Simulation summary

O-deficient orthorhombic Pca2_1 ZrO$_{2}$ with uncompensated vacancies on 1.56% of the O sites, clamped to the polar phase's (001) plane at 0% biaxial strain, in its own lowest orientation, Zr32O63 cell by DFT-PBEsol (remark: not checked against measurements) → min(a$_{pc}$, b$_{pc}$, c$_{pc}$) 5.051 angstrom, b$_{pc}$ (a$_{pc}$ ≤ b$_{pc}$ ≤ c$_{pc}$) 5.061 angstrom, largest of the three pseudocubic cell lengths 5.255 angstrom
clean m-HfO$_{2}$(-111), C atom (bonded to 2 O and C, and to O of the surface) of intact adsorbed EtCOOH, coverage 0.76 per nm² by HSE06 ΔSCF on r2SCAN+rVV10 geometries (remark: not checked against measurements; at best metastable, as a reacted form is lower; a bond of the surface opens) → C 1s core-level shift relative to C bonded to 2 O and C in gas-phase EtCOOH -0.73 eV
(Y, P) co-doped monoclinic HfO$_{2}$ (P21/c) with 3.12% Y and 3.12% P on the cation sites, stress-free, one quasi-random Hf30YPO64 cell by DFT-HSE06 (remark: not checked against measurements) → tr(ε$_{∞}$)/3 4.16
α-Ga$_{2}$O$_{3}$ (R-3c) doped with Nb on 6.25% of the Ga sites (2.6×10²¹ cm⁻³), periodic array of neutral dopants, at the undoped r2SCAN lattice, no spin-orbit coupling by LAK on r2SCAN geometries (remark: not checked against measurements) → Nb-projected weight of the conduction-band edge 0.8 %, spin splitting at the bottom of the conduction band (E$_{minority}$ − E$_{majority}$) 0.043 eV